{"formula": "Al4P3As", "sg": "Amm2", "case": "neutral phosphorus-on-aluminum antisite (P_Al) (site 1 of 5), 32-atom cell, from the pure elements", "xc": "r2SCAN+D4", "remark": "doubtful: it includes the strain energy of another functional's geometry", "formation energy E_f [eV]": 3.4}
{"formula": "La2Pd6BSn", "sg": "C2/m", "case": "neutral tin self-interstitial (Sn_i), 30-atom cell, from the pure elements", "xc": "r²SCAN", "formation energy E_f [eV]": 0.5}
{"formula": "Hf3Zr3Ti2N8", "sg": "Cm", "case": "neutral nitrogen monovacancy (V_N) (next to 2 Ti and 4 Zr), 48-atom cell, from the pure elements", "xc": "HSE", "remark": "doubtful: it includes the strain energy of another functional's geometry", "formation energy E_f [eV]": 3.1}
{"formula": "Cd4HgSeTe4", "sg": "Cm", "case": "neutral Te vacancy (next to 4 Cd), 30-atom cell, from the pure elements", "xc": "GGA-PBEsol", "formation energy E_f [eV]": 2.5}
{"formula": "NaRhSe2", "sg": "R-3m", "case": "neutral selenium-on-rhodium antisite (Se_Rh), 28-atom cell, from the pure elements", "xc": "MACE-MPA-0 (machine-learned potential)", "formation energy E_f [eV]": 1.7}
{"formula": "Hf4O", "sg": "R-3", "case": "neutral oxygen monovacancy (V_O) (site 2 of 2), 30-atom cell, O-rich", "xc": "HSE", "remark": "doubtful: it includes the strain energy of another functional's geometry", "formation energy E_f [eV]": 5.9}
{"formula": "Ag2SbAlS4", "sg": "P1", "case": "neutral sulfur monovacancy (V_S) (site 4 of 4), 32-atom cell, from the pure elements", "xc": "DFT-LDA", "remark": "doubtful: it includes the strain energy of another functional's geometry", "formation energy E_f [eV]": 1.8}
{"formula": "Y2ScGaN4", "sg": "C2/m", "case": "neutral hydrogen interstitial (H_i), 32-atom cell, from the pure elements", "xc": "HSE", "remark": "doubtful: it includes the strain energy of another functional's geometry", "formation energy E_f [eV]": 0.5}